First-principles data

Task: estimate the r2SCAN molecular dynamics result for one impact of a neutral 14.3 eV Xe atom on clean (111) surface of platinum (incidence angle 45° from the surface normal, impact parameters 1.71 and 0.47 Å to two top-layer Pt atoms, slab at 0 K, depth measured from the topmost host atom, positive inward) (remark: one trajectory, not a mean).
Answer: projectile depth at 90.2 fs -1.74 Å, projectile depth at 108.3 fs -1.65 Å, projectile depth at 116.3 fs -1.69 Å, projectile depth at 129.1 fs -1.88 Å, projectile depth at 168.3 fs -2.78 Å and projectile depth at 206.7 fs -3.71 Å

Q: What does r2SCAN molecular dynamics give for one impact of a neutral 5 eV Ar atom on graphite cut parallel to the (0001) plane (incidence angle 60° from the surface normal, impact parameters 1.74 and 1.03 Å to two top-layer C atoms, slab at 0 K, depth measured from the topmost host atom, positive inward) (remark: one trajectory, not a mean)?
A: The projectile depth at 88.4 fs is -2.37 Å, the projectile depth at 119.6 fs is -2.80 Å, the projectile depth at 135.2 fs is -3.06 Å, the projectile depth at 150.7 fs is -3.32 Å and the projectile depth at 181.9 fs is -3.84 Å.

Task: estimate the r2SCAN molecular dynamics result for one impact of a neutral 25 eV Ar atom on rearranged form of amorphous Si3N4 with NH2 and NH (incident along the normal, aimed at a point 0.1 Å from the middle of the widest gap between the top atoms, on a line that passes 1.87 Å from H 2.1 Å below the top and 0.54 Å from N 3.1 Å below the top, slab at 0 K, depths below the host's highest atom, negative above it) (remark: one trajectory, not a mean; a learned potential made the glass).
Answer: projectile depth at 40.5 fs 2.60 Å, projectile depth at 56.4 fs 3.07 Å, projectile depth at 134.4 fs 2.94 Å, projectile depth at 194.3 fs 1.44 Å, projectile depth at 239.2 fs 0.05 Å and projectile depth at 298.7 fs -2.01 Å

Task: estimate the r2SCAN molecular dynamics result for one impact of a neutral 50 eV Ar atom on Si(100)-(2×1) with Br-saturated dimers (1 Br on each dimer Si) (incident at 75° from the normal, on a line that passes 1.68 Å from Br 2.1 Å above the top and 0.29 Å from Br 2.1 Å above the top, slab at 0 K, depths below the host's highest atom, negative above it) (remark: one trajectory, not a mean).
Answer: projectile depth at 124.9 fs -5.87 Å

Q: What does r2SCAN molecular dynamics give for one impact of a neutral 50 eV Ar atom on fluorinated (1̄11) surface of monoclinic HfO₂ with 18.3 fluorine atoms per square nanometer (projectile launched perpendicular to the surface, aimed to miss fluorine at height 1.0 Å by 1.14 Å and hafnium at depth 0.5 Å by 1.30 Å, 0 K substrate, negative depths lie above the highest host atom) (remark: one trajectory, not a mean)?
A: The projectile depth at 27.4 fs is -0.44 Å, the projectile depth at 28.3 fs is -0.36 Å, the projectile depth at 45.5 fs is 0.55 Å, the projectile depth at 114.2 fs is 1.54 Å, the projectile depth at 239.1 fs is 1.62 Å and the projectile depth at 323.1 fs is 1.74 Å.

Task: estimate the r2SCAN molecular dynamics result for one impact of a neutral 15 eV Ar atom on clean (110) surface of tungsten (incident perpendicular to a 0 K slab, targeted 0.1 Å from the uppermost W atom, undeflected path passing 0.10 Å from a top W atom and 1.48 Å from one 2.1 Å below the top, depths positive below and negative above the uppermost host atom) (remark: one trajectory, not a mean).
Answer: projectile depth at 51 fs -2.16 Å, projectile depth at 61.7 fs -2.81 Å and projectile depth at 72.2 fs -3.46 Å

Task: estimate the r2SCAN molecular dynamics result for one impact of a neutral 5 eV H atom on 1L-MoS₂ (normal incidence, impact parameters 1.44 and 1.89 Å to two top-layer S atoms, slab at 0 K, depth measured from the topmost host atom, positive inward) (remark: one trajectory, not a mean).
Answer: projectile depth at 12.7 fs 1.11 Å, projectile depth at 16.8 fs 2.30 Å, projectile depth at 21.1 fs 3.46 Å, projectile depth at 27.1 fs 5.18 Å and projectile depth at 31.2 fs 6.32 Å

Task: estimate the r2SCAN molecular dynamics result for one impact of a neutral 5 eV F atom on bare Cu(111) (incident along the normal, aimed at a point 0.1 Å from the highest Cu atom, on a line that passes 0.10 Å from Cu at the top and 1.36 Å from Cu 2.1 Å below the top, slab at 0 K, depths below the host's highest atom, negative above it) (remark: one trajectory, not a mean).
Answer: projectile depth at 54.6 fs -2.82 Å and projectile depth at 70.7 fs -3.40 Å

Q: What does r2SCAN molecular dynamics give for one impact of a neutral 25 eV Ar atom on amorphous SiO₂ surface with a free OH density of 1.4 nm⁻² (incident along the normal, on a line that passes 1.52 Å from O 3.6 Å below the top and 1.12 Å from O 6.3 Å below the top, slab at 0 K, depths below the host's highest atom, negative above it) (remark: one trajectory, not a mean; a learned potential made the glass)?
A: The projectile depth at 1.2 fs is -1.02 Å, the projectile depth at 7.1 fs is -0.37 Å, the projectile depth at 13 fs is 0.28 Å, the projectile depth at 19 fs is 0.92 Å, the projectile depth at 24.9 fs is 1.57 Å and the projectile depth at 31 fs is 2.22 Å.

Task: estimate the r2SCAN molecular dynamics result for one impact of a neutral 15 eV Ar atom on clean (0001) surface of ruthenium (incident perpendicular to a 0 K slab, targeted 0.1 Å from the uppermost Ru atom, undeflected path passing 0.10 Å from a top Ru atom and 1.48 Å from one 2.0 Å below the top, depths positive below and negative above the uppermost host atom) (remark: one trajectory, not a mean).
Answer: projectile depth at 1.3 fs -4.14 Å, projectile depth at 8.9 fs -3.49 Å, projectile depth at 16.6 fs -2.84 Å, projectile depth at 24.3 fs -2.19 Å, projectile depth at 34.9 fs -1.53 Å and projectile depth at 54.8 fs -2.12 Å